Simulation summary

At the r2SCAN level, Ir2MgB2 (I4/mmm) (remark: metallic, and in good metals electrons carry most of the heat) shows a K/μ of 2.10, a vl of 5.58 km s⁻¹, a speed of sound (transverse waves) of 3.01 km s⁻¹, an average speed of sound of 3.36 km s⁻¹, a TD of 439 K and a glass limit of κ_lat of 1.2 W m-1 K-1.